Simulation summary

MS1 gives ScPdPtZn (No. 216) a DOS within ~0.2 eV of E_F of 0.468 states/eV per atom and an average electron speed at the Fermi level of 6.526 10⁵ m/s.
r²SCAN gives ScIrSi (No. 189) a DOS within ~0.2 eV of E_F of 0.294 states/eV per atom.
r²SCAN gives TaPd5 (No. 65) (+1.6% biaxial strain in the (010) plane) a DOS within ~0.2 eV of E_F of 0.491 states/eV per atom, a strain energy per atom of 5.652 meV atom⁻¹ and an average in-plane stress (tensile positive) of 3.658 GPa.
r²SCAN gives ZnSiAs2 (No. 160) (-1% biaxial strain in the (11-20) plane) a DOS within ~0.2 eV of E_F of 0.096 states/eV per atom, a strain energy per atom of 1.580 meV atom⁻¹ and an average in-plane stress (tensile positive) of -1.218 GPa.
r²SCAN+SOC predicts that TiCo2Ga (No. 225) (+4.5% biaxial strain in the (001) plane) has a DOS within ~0.2 eV of E_F of 0.380 states/eV per atom, a highest spin magnetic moment among all atomic sites of 0.814 Bohr magnetons and a highest atom-resolved orbital moment m_L in absolute value of 0.025 Bohr magnetons.
SG4 predicts that Hf2RhNiCu2Al2 (No. 115) has a DOS within ~0.2 eV of E_F of 0.560 states/eV per atom.
HSE06+D3(BJ) predicts that Nb3Te2 (I4/mmm) (+1% biaxial strain in the (001) plane) has a DOS within ~0.2 eV of E_F of 0.412 states/eV per atom, a strain energy per atom of 4.364 meV atom⁻¹ and an average in-plane stress (tensile positive) of 3.407 GPa.
HSE06 predicts that La2ZnSn (No. 25) has a DOS within ~0.2 eV of E_F of 0.453 states/eV per atom, an average electron speed at the Fermi level of 3.253 10⁵ m/s, a Voigt–Reuss–Hill shear modulus of 24.74 GPa, a modulus of elasticity (Hill average) of 63.35 GPa, a Poisson's ratio (Voigt–Reuss–Hill average) of 0.280 and a polycrystalline longitudinal sound velocity of 3.494 km/s.
HSE06 gives δ′-Ti2N (No. 141) (-1% biaxial strain in the (001) plane) a DOS within ~0.2 eV of E_F of 0.266 states/eV per atom, a strain energy per atom of 4.144 meV atom⁻¹ and an average in-plane stress (tensile positive) of -5.455 GPa.
AM05 gives Ni5GeAl (No. 123) a DOS within ~0.2 eV of E_F of 0.954 states/eV per atom.
WC gives YZnNiSn2 (No. 119) a DOS within ~0.2 eV of E_F of 0.247 states/eV per atom.
BEEF-vdW gives NbPt3 (No. 221) (+1% biaxial strain in the (001) plane, other dimensions held) a DOS within ~0.2 eV of E_F of 1.491 states/eV per atom, an average electron speed at the Fermi level of 2.179 10⁵ m/s, a strain energy per atom of 4.833 meV atom⁻¹ and an average in-plane stress (tensile positive) of 4.721 GPa.